Calculated properties

## AlN in the flat-layer P6_3/mmc-type hexagonal structure (planarity imposed), with Ca on 16.7% and Zr on 16.7% of cation sites, clamped to the wurtzite phase's (0001) plane at +1% biaxial strain, one quasi-random Al32Ca8Zr8N48 cell
GGA-PBEsol results
remark: not checked against measurements
total energy difference with respect to the wurtzite-phase film: 209.4 meV per formula unit

## wurtzite-structured Al0.67Sc0.33N(0001) thin film with ruthenium (0001) top and bottom electrodes shorted together, 10 cation planes thick, ordered alloy with zigzag chains of the rarer cation, hcp Ru strained to fit the film, abrupt single-domain model, planes counted from the interface that the polarization points away from
r2SCAN+rVV10 results
remark: not checked against measurements
DOS at the Fermi level in cation layer 7: 0.00032 per eV per cation
DOS at the Fermi level in cation layer 8: 0.0012 per eV per cation
DOS at the Fermi level in cation layer 9: 0.013 per eV per cation
DOS at the Fermi level in cation layer 10: 0.050 per eV per cation

## MoF6 on hydroxylated bixbyite In2O3(111) with 3.4 bridging OH per nm², coverage 0.56 per nm², intact
r2SCAN+rVV10 results
remark: at best metastable, as a reacted form is lower in r2SCAN+rVV10; a bond of the surface opens
net Bader charge of the adsorbate: -0.63 e
vacuum energy level shift on adsorption: 0.96 eV

## initially bare Au(100), after adsorbing 0.7 I per nm², removal of one surface atom as Au(g), 1.34 nm² cell
rev-vdW-DF2//r2SCAN+rVV10 results
remark: not checked against measurements; an upper bound
energy required for removal at the least strongly held site found, any ligands being taken from the surface: 3.62 eV

## rhombohedral lanthanum aluminium oxide, migration of the sulfur interstitial, path: the lowest for long-range travel along one line, charge +2
r²SCAN results
remark: rough, as the host's stress is far from linear; a rival form or path lies close; an unconfirmed saddle; not checked against measurements
activation energy for migration under hydrostatic strain, volume change -1.5%: 1.883 eV
activation energy for migration under hydrostatic strain, volume change +1.5%: 1.722 eV
activation energy for migration under +2% biaxial strain in the (001) plane: 1.488 eV

## zinc-blende gallium monophosphide, defect pair of oxygen substituting for phosphorus and a hydrogen interstitial, charge 0, C3v symmetry, local vibrational mode: the 3rd highest of 4, shared by the defect's O and H, 2-fold degenerate
r²SCAN results
remark: the cell may be too small
fractional contribution of the defect's oxygen atom to the kinetic energy of the mode: 0.56
fractional contribution of the defect's hydrogen atom to the kinetic energy of the mode: 0.12
mode kinetic energy fraction on the top contributor of 3 nearby P atoms: 0.06
fraction of the mode's kinetic energy on a nearby P atom (2nd largest contribution among 3 such atoms): 0.06
normalised kinetic energy distribution (KED) weight of the P atom contributing 3rd most to the mode out of 3 nearby: 0.06

## t-phase Hf0.75Zr0.25O2 (P42/nmc) with 12.5% Y (cation-site basis) and 3.12% compensating O vacancies (O-site basis), stress-free, one quasi-random Hf21Zr7Y4O62 cell
r2SCAN+rVV10 results
remark: this method missed its lab check
mean static k value at fixed strain: 35.6
smallest principal component of the clamped static dielectric tensor: 24.4
intermediate principal static dielectric constant at constant strain: 36.7
largest principal low-frequency dielectric constant, clamped (fixed strain): 45.7

## subsurface F_i in TaSi2(10-12) (Si termination), the most weakly bound atom of an adsorbed layer of 4.9 F atoms/nm² (5 per cell), with the others left on the surface, most stable site 2.15 to 4.3 Å deep
rev-vdW-DF2 results
remark: this method missed its lab check on pure metals; a host atom moved far off its site
ΔE relative to on-surface F: 3.63 eV